Simulation summary

According to PET-OMat-S (machine-learned potential), a neutral Ga vacancy (site 1 of 3) in Ga3AlAs2Sb2 (P1) (32-atom cell, from the pure elements) has a formation enthalpy of 2.46 eV.
At the PBEsol0 level, Al1 As6 B3 Ga2 (P1) shows a calculated widest gap in the density of states around EF of 1.780 eV and a calculated ε(lowest unoccupied) − ε(highest occupied) of 1.780 eV.
At the r²SCAN level, the Ba_La defect in Ga2 La1 Sc1 (P4/mmm) (site fraction 1/8) shows an electronic density of states near the Fermi level (within about 0.4 eV) of 0.601 states/eV per atom.
According to SG4, Ga substituting for Zn in TiCu4ZnAl2 (P4/mmm) (1 in 4) has an electronic density of states near the Fermi level (within about 0.4 eV) of 0.397 states/eV per atom.
At the PET-OMAD-S (machine-learned potential) level, the V_Cu^0 defect (next to 11 Cu and 1 P) in Cu8 P1 (I4/mmm) (in the phosphorus-rich limit, using a cell of 27 atoms) shows a formation enthalpy of 0.94 eV.
At the r²SCAN level, C2 Cr3 (110) (Cmcm) (8.0 Å thin film) shows an electronic density of states near the Fermi level (within about 0.2 eV) of 0.888 states/eV per atom.
According to HISS, a (110) film of BaCaZn (about 11 Å thick, with La for the outermost Ba) has an electronic density of states near the Fermi level (within about 0.2 eV) of 0.826 states/eV per atom.
At the r²SCAN level, Al3 Fe1 Zr2 (R-3m) shows a lattice constant a of 5.278 Å and a lattice constant c of 12.68 Å.
According to HSE06, Bi1 O1 Sc2 (100) (P4/nmm) (10.5 Å thin film) has an electronic density of states near the Fermi level (within about 0.2 eV) of 0.395 states/eV per atom.
At the r²SCAN level, the Rh_i^0 defect in Ag1 Rh2 Se4 (I41/amd) (28 atoms/cell) shows a maximum displacement of a host atom from its unrelaxed position of 0.428 Å.
According to HSE06, Mn3 Ni5 Pt2 (110) (Pmmm) (6.3 Å thin film) (remark: doubtful: the k-mesh, or the interpolation on it, may be too coarse) has a WF of 4.39 eV.
At the PBEsol level, ordered CdPtSi0.5Ge0.5 (Pmc21) shows an electronic density of states near the Fermi level (within about 0.4 eV) of 0.320 states/eV per atom and a mixing energy relative to CdPtSi and CdPtGe in the Pnma structure of -0.116 meV atom⁻¹.
According to HSE06, RhPdO2 delafossite (10-10) (4.4 Å thin film) (remark: doubtful: it includes the strain energy of another functional's geometry) has a surface energy of 1.71 J m⁻².
According to HSE06, the V_Cu^0 defect in Cu2 Hf1 Pd5 (C2/m) (32 atoms/cell) has an electronic density of states near the Fermi level (within about 0.4 eV) of 0.141 states/eV per atom.
At the MACE-MPA-0 (machine-learned potential) level, vanadium substituting for molybdenum in ordered TaW0.5Mo0.5 (Fm-3m) (site fraction 1/8) shows a substitutional energy of 0.24 eV.
According to r2SCAN+rVV10, the Ru_Co defect (site 1 of 5) in Co5 Fe3 (P4mm) (site fraction 1/20) (remark: doubtful: it includes the strain energy of another functional's geometry) has a substitutional energy of 0.59 eV.